With r²SCAN, we obtain for Ca2La2MgTi3O12 [P1] a mean electron effective mass of 1.10 electron masses. Calculations on LiInSi [F-43m] with r²SCAN yield a mean electron effective mass of 0.31 electron masses. Calculations on Cs(NH3)2Cl [C2/c] with r2SCAN+rVV10 yield a mean electron effective mass of 0.50 electron masses. With r2SCAN+rVV10, we obtain for C8H2Cu2N12O [C2/c] a mean electron effective mass of 5.10 electron masses.